DFT results

optB88-vdW//rev-vdW-DF2 predicts that SiH4 adsorbed on Ru(0001) precovered with 1.9 acac per nm² (1.59 nm² cell, acac: acetylacetonate) (remark: the same calculation in rev-vdW-DF2 missed its lab check on clean surfaces; an adsorbed state may be short-lived; it may split as it lands) has an adsorption energy E$_{ads}$ (negative = bound) of -0.86 eV.
ωB97M-V//r2SCAN+rVV10 gives TaCl5 adsorbed on bare Cu2O(111) (coverage 0.81 per nm², intact) (remark: not checked against measurements; distant slab atoms move, so it may depend on the cell's size; the surface is metastable, as it has a lower form) an adsorption energy (negative if bound) of -3.67 eV.
rev-vdW-DF2//r2SCAN+rVV10 gives C$_2$H$_4$ adsorbed on hydroxylated wurtzite ZnO(10-10), with 3.0 terminal OH, 3.0 bridging OH and 3.0 H$_2$O per nm² (coverage 0.75 per nm², intact) (remark: not checked against measurements) an adsorption energy (negative if bound) of -0.26 eV.
r2SCAN+rVV10 gives HfCl$_4$ adsorbed on F-terminated Si(111), with one F on each top Si atom (coverage 0.87 per nm², intact) (remark: not checked against measurements; an idealized termination; at best metastable, as a reacted form is lower in r2SCAN+rVV10) an adsorption energy (negative if bound) of -0.36 eV.